DFT results

RuAs in Pnma | DFT (PBEsol) | formation energy per atom -0.28 eV/atom
K2LaClF4 in P4/mmm | r2SCAN+rVV10 | formation energy per atom -3.60 eV/atom
Ba2TiO3(TeO3) in No. 160 | r2SCAN meta-GGA | formation energy per atom -2.65 eV/atom
simple cubic Bi | r2SCAN meta-GGA | formation energy per atom 0.07 eV/atom
K2NbO3(OH) in No. 8 | DFT (PBEsol) | formation energy per atom -2.14 eV/atom
BiSb3O6 in No. 166 | r2SCAN+rVV10 | formation energy per atom -1.42 eV/atom
cesium lithium thallium fluoride Cs2LiTlF6 in No. 225 | DFT (PBEsol) | formation energy per atom -2.47 eV/atom
SrMgIn6 intermetallic in No. 225 | r2SCAN meta-GGA | formation energy per atom -0.20 eV/atom
calcium zinc silicide CaZn2Si2 in No. 139 | r2SCAN meta-GGA | formation energy per atom -0.34 eV/atom
ZnNi(CN)4 in No. 129 | r2SCAN meta-GGA | formation energy per atom 0.19 eV/atom
Ca5As3H in No. 193, treated as non-magnetic | HSE06 hybrid DFT | formation energy per atom -1.20 eV/atom
scandium mercury hydride ScHg4H3 in No. 156 | DFT (PBEsol) | formation energy per atom -0.20 eV/atom